Q: What does CCSD(T)//ωB97X-D3(BJ) give for the gas-phase dissociative ionization e⁻ + SiCpH3 → SiH3 + Cp⁺ + 2 e⁻ (remark: not checked against measurements)?
A: The thermochemical reaction threshold ΔE(0 K) is 11.41 eV.

Task: estimate the ωB97M-V//ωB97X-D3(BJ) result for the gas-phase dissociative electron attachment e⁻ + BMe2(NEt2) → BMe2⁻ + NEt2 (remark: not checked against measurements).
Answer: thermochemical reaction threshold ΔE(0 K) 5.25 eV

Q: What does CCSD(T)//ωB97X-D3(BJ) give for the electron-impact fragmentation of CrO3 gas into the cation CrO2⁺ and the atomic anion O⁻ (remark: not checked against measurements; some of this molecule's thresholds have a large triples correction)?
A: The thermochemical reaction threshold ΔE(0 K) is 12.87 eV.

Task: estimate the B2GP-PLYP-D3(BJ)//ωB97X-D3(BJ) result for H⁺ ejection from gaseous C2F5CH=CH2 under electron impact (products: CF3CF2CHCH + H⁺ + 2 e⁻) (parent molecule: 3,3,4,4,4-pentafluoro-1-butene) (remark: this method's mean absolute error is over its lab check's limit).
Answer: thermochemical reaction threshold ΔE(0 K) 18.32 eV

Task: estimate the ωB97M-V//ωB97X-D3(BJ) result for Cl-atom loss on electron ionization of gaseous B(SiH3)Cl2 (products: B(SiH3)Cl⁺ + Cl + 2 e⁻) (remark: not checked against measurements).
Answer: thermochemical reaction threshold ΔE(0 K) 11.86 eV

Task: estimate the r²SCAN-D4//ωB97X-D3(BJ) result for electron-impact dissociative attachment of CF2BrCF2Br gas forming CF2BrCFBr and F⁻ (parent molecule: 1,2-dibromotetrafluoroethane) (remark: not checked against measurements).
Answer: thermochemical reaction threshold ΔE(0 K) 1.44 eV

Task: estimate the r²SCAN-D4//ωB97X-D3(BJ) result for the gas-phase dissociative electron attachment e⁻ + CNMe → CH2NC⁻ + H (parent molecule: methyl isocyanide) (remark: not checked against measurements).
Answer: thermochemical reaction threshold ΔE(0 K) 2.81 eV

Q: What does ωB97M-V//ωB97X-D3(BJ) give for the gas-phase dissociative electron attachment e⁻ + C4H2 → CHCC + CH⁻ (parent molecule: butadiyne) (remark: not checked against measurements)?
A: The thermochemical reaction threshold ΔE(0 K) is 7.44 eV.

Task: estimate the CCSD(T)//ωB97X-D3(BJ) result for the gas-phase ion-pair formation e⁻ + Nb(O)Me3 → NbMe3⁺ + O⁻ + e⁻ (remark: not checked against measurements; some of this molecule's thresholds have a large triples correction).
Answer: thermochemical reaction threshold ΔE(0 K) 13.29 eV

Q: What does ωB97M-V//ωB97X-D3(BJ) give for the gas-phase dissociative electron attachment e⁻ + RhCp(chd) → Rh(chd)⁻ + Cp (chd: 1,3-cyclohexadiene) (remark: not checked against measurements)?
A: The thermochemical reaction threshold ΔE(0 K) is 4.12 eV.

Task: estimate the r²SCAN-D4//ωB97X-D3(BJ) result for dissociative electron capture by gaseous CHF2CHF2 to form atomic fluorine and CHF2CHF⁻ (a loose cluster of fragments) (parent molecule: 1,1,2,2-tetrafluoroethane) (remark: not checked against measurements).
Answer: thermochemical reaction threshold ΔE(0 K) 3.27 eV

Task: estimate the CCSD(T)//ωB97X-D3(BJ) result for the gas-phase dissociative electron attachment e⁻ + InH2(NMe2) → InH2 + NMe2⁻ (remark: not checked against measurements).
Answer: thermochemical reaction threshold ΔE(0 K) 2.30 eV

Task: estimate the ωB97M-V//ωB97X-D3(BJ) result for the gas-phase DEA pathway of Mn(CO)2 with Mn(CO)⁻ as the ionic fragment and CO as the neutral fragment (remark: not checked against measurements; spin-contaminated).
Answer: thermochemical reaction threshold ΔE(0 K) -0.14 eV

Task: estimate the ωB97M-V//ωB97X-D3(BJ) result for the RhF4⁻ + F dissociation channel of electron attachment to an isolated RhF5 molecule (remark: not checked against measurements).
Answer: thermochemical reaction threshold ΔE(0 K) -3.73 eV

Task: estimate the PBE0-D3(BJ)//ωB97X-D3(BJ) result for the gas-phase dissociative electron attachment e⁻ + MoEtCl → MoEt⁻ + Cl (remark: not checked against measurements).
Answer: thermochemical reaction threshold ΔE(0 K) 4.05 eV

Q: What does B2GP-PLYP-D3(BJ)//ωB97X-D3(BJ) give for the gas-phase ion-pair formation e⁻ + Rh(C5Me5) → Rh⁻ + C5Me5⁺ + e⁻ (remark: not checked against measurements; an atom's spin-orbit lowering may be too small)?
A: The thermochemical reaction threshold ΔE(0 K) is 8.85 eV.

Task: estimate the CCSD(T)//ωB97X-D3(BJ) result for the gas-phase dissociative electron attachment e⁻ + Me2S2 → CH3SS + CH3⁻ (parent molecule: dimethyl disulfide) (remark: not checked against measurements).
Answer: thermochemical reaction threshold ΔE(0 K) 2.41 eV

Task: estimate the PBE0-D3(BJ)//ωB97X-D3(BJ) result for the gas-phase dissociative ionization e⁻ + TiCl3(OtBu) → TiCl3⁺ + OtBu + 2 e⁻ (remark: not checked against measurements).
Answer: thermochemical reaction threshold ΔE(0 K) 13.07 eV

Task: estimate the PBE0-D3(BJ)//ωB97X-D3(BJ) result for the gas-phase dissociative electron attachment e⁻ + Ge(SMe)4 → Ge(SMe)3 + SMe⁻ (remark: not checked against measurements).
Answer: thermochemical reaction threshold ΔE(0 K) 1.34 eV

Task: estimate the r²SCAN-D4//ωB97X-D3(BJ) result for the gas-phase dissociative electron attachment e⁻ + Ir(OMe) → Ir + OCH3⁻ (remark: not checked against measurements).
Answer: thermochemical reaction threshold ΔE(0 K) 1.59 eV

Task: estimate the PBE0-D3(BJ)//ωB97X-D3(BJ) result for the gas-phase dissociative electron attachment e⁻ + ZnMeF → ZnF + CH3⁻ (remark: not checked against measurements).
Answer: thermochemical reaction threshold ΔE(0 K) 3.23 eV

Q: What does ωB97M-V//ωB97X-D3(BJ) give for electron-impact dissociative attachment of AlH2Cl gas forming AlHCl and H⁻ (remark: not checked against measurements)?
A: The thermochemical reaction threshold ΔE(0 K) is 2.84 eV.

Q: What does ωB97M-V//ωB97X-D3(BJ) give for electron-impact dissociative attachment of SBr2 gas forming SBr and Br⁻ (remark: not checked against measurements)?
A: The thermochemical reaction threshold ΔE(0 K) is -1.21 eV.

Task: estimate the B2GP-PLYP-D3(BJ)//ωB97X-D3(BJ) result for the EI fragmentation TaF + e⁻ → F⁺ + Ta + 2e⁻ in the gas phase (remark: not checked against measurements; includes a large, rough spin-orbit shift; spin-contaminated; an atom's spin-orbit lowering may be too small).
Answer: thermochemical reaction threshold ΔE(0 K) 23.24 eV